Simulation summary

[r²SCAN+rVV10] H-terminated Si(110) (one H per surface Si atom), etch step (*Si)(*SiH)SiH2 + H(g) → (*SiH)SiH3 + *Si• (H• breaking the Si-Si back bond; once the site has reacted with 1 H2), 1.25 nm² cell: zero-point vibrational energy (ZPVE) contribution to the reaction energy from isolated reactants to product = 0.19 eV
[r²SCAN+rVV10] H-terminated Si0.5Ge0.5(100)-(2×1) with one H per dimer atom, etch step (*Ge)Si(OH)3 + H2O(g) → *GeH + Si(OH)4(g) (H2O breaking the last Si-Ge back bond; once the site has reacted with 2 H2O), at the Si that starts bonded to O at 1.63, O at 1.64, O at 1.64 and Ge at 2.39 Å, whose 2.39 Å bond breaks, 1.22 nm² cell (remark: may include the relief of strain in an etched pit; one random arrangement of the alloy): ZPE correction to the reaction energy (separated reactants → separated products) = -0.01 eV